We ran r²SCAN on the F interstitial next to the F interstitial in 4H-silicon carbide (4H polytype, charge 0, C1 symmetry, atom: the defect's F nearest to Si, with 3 Si and 1 F as neighbours) and found that its ω_E (stiffest axis, all other atoms clamped) is 525 cm^-1, its middle principal Einstein frequency of the atom with the rest of the lattice held fixed is 442 cm^-1 and its Einstein wavenumber along the softest principal axis (all other atoms fixed) is 396 cm^-1.
We ran r²SCAN on the B–vacancy pair in silicon (Si) (charge 0, Cs symmetry, atom: the defect's B, with 3 Si as neighbours) and found that its ω_E (stiffest axis, all other atoms clamped) is 628 cm^-1, its middle principal Einstein frequency of the atom with the rest of the lattice held fixed is 626 cm^-1 and its Einstein wavenumber along the softest principal axis (all other atoms fixed) is 362 cm^-1.
We ran r²SCAN on Si replacing Hf next to Si replacing Hf in ferroelectric orthorhombic hafnium oxide (charge 0, C1 symmetry, atom: the defect's Si with the longer distance to its nearest O, with 5 O as neighbours) and found that its ω_E (stiffest axis, all other atoms clamped) is 515 cm^-1, its middle principal Einstein frequency of the atom with the rest of the lattice held fixed is 472 cm^-1 and its Einstein wavenumber along the softest principal axis (all other atoms fixed) is 423 cm^-1.
When the F interstitial next to N replacing O in alpha-quartz silica (charge -1, C1 symmetry, atom: the defect's F, with 1 Si as neighbours) is calculated with r²SCAN, the ω_E (stiffest axis, all other atoms clamped) is 531 cm^-1, the middle principal Einstein frequency of the atom with the rest of the lattice held fixed is 330 cm^-1 and the Einstein wavenumber along the softest principal axis (all other atoms fixed) is 251 cm^-1.
When the O interstitial next to C replacing Si in beta-silicon nitride (charge -2, C1 symmetry, atom: the defect's O, with 1 C as neighbours) is calculated with r²SCAN (remark: further local modes may be missing), the ω_E (stiffest axis, all other atoms clamped) is 1112 cm^-1, the middle principal Einstein frequency of the atom with the rest of the lattice held fixed is 506 cm^-1 and the Einstein wavenumber along the softest principal axis (all other atoms fixed) is 284 cm^-1.